ordered Ga0.6Al0.4P0.6As0.4 in R3m, strained +1.5% in shear between [0001] and [1-100]; DFT (PBEsol); electron band mass 0.35 m0
MnFe2Pt in Pmm2, +3% axial strain in the [010] direction; DFT (PBE); mean transverse strain ε_trans -1.115 %